Simulation summary

r²SCAN predicts that an O atom (bonded to 2 In and 2 Zn; 3.28 Å from the defect) at interstitial H (charge -1; as a hydroxyl; nearest metals Zn at 2.5 Å, Zn at 2.6 Å, Zn at 2.6 Å, In at 2.9 Å and In at 2.9 Å) in amorphous 5:1:3 indium-gallium-zinc oxide (remark: not checked against measurements; a learned potential made the glass; metals trap two of the electrons, and in HSE06 such forms are almost never as stable as charge +1; includes a lasting rearrangement of the glass; without the cell's charged background, about 0.2 eV higher per unit of positive charge; with the core hole its sign may differ) has an initial-state O 1s core-level shift (CLS) from the mean O binding energy in the defect-free film of -0.06 eV and an initial-state chemical shift of the O 1s XPS binding energy from the same atom's defect-free value of -0.06 eV.
rev-vdW-DF2 predicts that the reaction HfCl2* + H* → HfCl* + HCl* on Si-terminated HfSi(210) (axes b < c < a) (remark: freeing the products takes more than this barrier; the saddle is mainly another motion than the bond's breaking; a reactant or product has no intact minimum) has a hafnium-chlorine distance in the activated complex (bond being broken) of 3.99 Å, a Cl–H distance in the transition state, forming bond of 1.32 Å, an abs(ν_imag) at the TS, rigid slab of 153 1/cm, a Bader charge on the adsorbate in the transition state (net) of 0.16 e and a ΔZPE‡ (forward) of -0.03 eV.
ωB97X-D3(BJ) gives gaseous MoCpMe(CO)⁺ (doublet, cation of: carbonyl(cyclopentadienyl)(methyl)molybdenum) a zero-point vibrational energy of 3.508 eV.
r²SCAN gives the O_i-C_i associate in 4H-SiC (4H polytype, charge +2, Cs symmetry, atom: the defect's O, with 1 C and 2 Si as neighbours) (remark: further local modes may be missing) a largest principal self-force constant with all other atoms frozen of 54.4 eV/Å², an on-site force constant along the intermediate principal axis (all other atoms fixed) of 26.5 eV/Å² and an on-site force constant along the softest direction (all other atoms fixed) of 5.56 eV/Å².